Simulation summary

Calculations on Rh_i in 4H-CSi (P63mc, hexagonal) (4H polytype, charge +2, spin 1/2, about Cs symmetry, nucleus: Si with 4 C at 1.87 to 1.89 Å, 3.74 Å from the atom with the most spin) with HSE06 yield a net spin on the atom (in its Voronoi cell) of 0.017 electrons, a net s spin on the atom (in its PAW sphere) of 0.002 electrons, a net p spin on the atom (in its PAW sphere) of 0.004 electrons and a net d spin on the atom (in its PAW sphere) of 0.004 electrons.
Calculations on Ge_La in hexagonal La2O3 (P-3m1, trigonal) (charge -2, spin 1/2, about C1 symmetry, nucleus: La with 7 O at 2.34 to 2.81 Å, 3.89 Å from the atom with the most spin) with HSE06 (remark: this charge is never the stable one) yield a net spin on the atom (in its Voronoi cell) of 0.005 electrons, a net p spin on the atom (in its PAW sphere) of 0.001 electrons, a net d spin on the atom (in its PAW sphere) of 0.003 electrons and a net f spin on the atom (in its PAW sphere) of 0.001 electrons.
With PBEsol on HSE06 geometries, we obtain for a W_Hf-F_O pair in ordered Hf0.5Zr0.5O2 (Pc, monoclinic) (polar orthorhombic phase, Hf and Zr in alternate (001) planes, charge 0, spin 3/2, on the O site with 2 Hf and 1 Zr at a mean 2.11 Å, about C1 symmetry, nucleus: F with 1 W at 2.20 Å, 1 Zr at 2.28 Å, 1 Hf at 2.32 Å and 1 O at 2.52 Å, part of the defect, 2.2 Å from the atom with the most spin) a net spin on the atom (in its Voronoi cell) of 0.078 electrons.
With PBEsol on HSE06 geometries, we obtain for La on Zr's site next to a vacancy of O in monoclinic ZrO2 (P21/c) (charge -2, spin 1/2, on the O site with 3 Zr at a mean 2.09 Å, about C1 symmetry, nucleus: Zr with 7 O at 2.06 to 2.26 Å, 3.55 Å from the atom with the most spin) a net spin on the atom (in its Voronoi cell) of 0.009 electrons.
Calculations on Mo_Sn in rutile O2Sn (P42/mnm, tetragonal) (charge +1, spin 1/2, about D2h symmetry, nucleus: Sn with 6 O at 2.05 to 2.10 Å, 3.21 Å from the atom with the most spin, mean of 2 alike) with r2SCAN on HSE06 geometries yield a net spin on the atom (in its Voronoi cell) of 0.021 electrons.
Calculations on a Ta_Hf-Mg_Hf pair in polar orthorhombic HfO2 (Pca21, orthorhombic) (charge -2, spin 1/2, about C1 symmetry, nucleus: Hf with 7 O at 2.05 to 2.25 Å, 3.56 Å from the atom with the most spin) with PBEsol on HSE06 geometries (remark: the electron may be partly the host's own) yield a net spin on the atom (in its Voronoi cell) of 0.005 electrons.
Calculations on Ga on Al's site next to interstitial H in wurtzite AlN (P63mc) (charge 0, spin 1/2, about Cs symmetry, nucleus: Ga with 4 N at 1.94 to 1.95 Å, part of the defect, 2.46 Å from the atom with the most spin) with HSE06 (remark: this charge is never the stable one) yield a net spin on the atom (in its Voronoi cell) of 0.000 electrons, a net s spin on the atom (in its PAW sphere) of 0.001 electrons and a net d spin on the atom (in its PAW sphere) of -0.001 electrons.
With HSE06, we obtain for N on P's site next to P on In's site in zinc-blende InP (F-43m) (charge +1, spin 1/2, about C3v symmetry, nucleus: In with 1 N at 2.21 Å and 3 P at 2.56 to 2.58 Å, 2.21 Å from the atom with the most spin, mean of 3 alike) (remark: this charge is never the stable one) a net spin on the atom (in its Voronoi cell) of -0.015 electrons, a net s spin on the atom (in its PAW sphere) of -0.008 electrons, a net p spin on the atom (in its PAW sphere) of -0.020 electrons and a net d spin on the atom (in its PAW sphere) of 0.009 electrons.
With HSE06, we obtain for Ag on Zn's site next to interstitial Li in wurtzite ZnO (P63mc) (charge +1, spin 1/2, about Cs symmetry, nucleus: Ag with 4 O at 2.03 to 2.38 Å and 1 Li at 2.60 Å, part of the defect and with the most spin) a net spin on the atom (in its Voronoi cell) of 0.417 electrons, a net s spin on the atom (in its PAW sphere) of 0.011 electrons and a net d spin on the atom (in its PAW sphere) of 0.379 electrons.
Calculations on Cu on Y's site in cubic Y2O3 (Ia-3) (charge -1, spin 1/2, on the Y site with 6 O at a mean 2.28 Å, about C1 symmetry, nucleus: Y with 6 O at 2.24 to 2.37 Å, 4.06 Å from the atom with the most spin) with HSE06 yield a net spin on the atom (in its Voronoi cell) of 0.003 electrons, a net p spin on the atom (in its PAW sphere) of 0.001 electrons and a net d spin on the atom (in its PAW sphere) of 0.003 electrons.
With PBEsol on HSE06 geometries, we obtain for a S_As-O_As pair in zinc-blende AsGa (F-43m, cubic) (charge +1, spin 1/2, about Cs symmetry, nucleus: As with 4 Ga at 2.45 to 2.47 Å, 10.12 Å from the atom with the most spin) (remark: this charge is never the stable one) a net spin on the atom (in its Voronoi cell) of 0.006 electrons.
Calculations on a V_Ge-P_Ge pair in diamond-cubic Ge (at the measured lattice, charge 0, spin 1/2, about Cs symmetry, nucleus: Ge with 3 Ge at 2.47 to 2.56 Å, 3.51 Å from the atom with the most spin, mean of 2 alike) with r2SCAN on HSE06 geometries (remark: probably depends on the cell's size; sensitive to the k-mesh) yield a net spin on the atom (in its Voronoi cell) of 0.038 electrons.